Within DD-RSH-CAM, K on Zn's site in ZnInGaO4 [R3m] is found to have an off-center displacement of K (charge state +1) of 0.12 angstrom.